Crystal  experimental value  Functional  Remark  Result
Ta2O5(111) with a Pt(111) overlayer  Pt on Ta2O5: Schottky barrier for electrons 0.7 eV (film, in Pt/Ta2O5/HfO2-x/Ti memristor stack)  r²SCAN+rVV10 with HSE06 band edges  -  Schottky barrier Φn 1.88 eV
R-3m NaRhO2(0001) on R-3c IrF3(01-12)  -  r²SCAN+rVV10  -  ideal work of separation (W_sep) 1.45 J m-2; smallest cross-interface atomic separation 2.14 Å; interface dipole -5.58 eV
P2/c GdTaO4(010)/P63/m PrBr3(10-10) stack  -  r²SCAN+rVV10 with HSE06 band edges  4f levels left out  valence band step from PrBr3 to GdTaO4 -1.51 eV; conduction band step from PrBr3 to GdTaO4 -0.216 eV
P-3m1 Rb2PtC2(10-10)/Cmc21 Bi2SiO5(110) stack, lattice match 2  -  r²SCAN+rVV10 with HSE06 band edges  -  valence band step from Bi2SiO5 to Rb2PtC2 1.96 eV; conduction band step from Bi2SiO5 to Rb2PtC2 -0.293 eV